Calculated properties

compound; space group; theory; net moment [μB/atom]
wurtzite BAs; No. 186; HSE06+D3; 0.00
Be2SiS4; No. 82; r²SCAN+rVV10; 0.00
Mg2Si5As8; P-42m; r2SCAN; 0.00
Ta2B2C; No. 166; r2SCAN; 0.00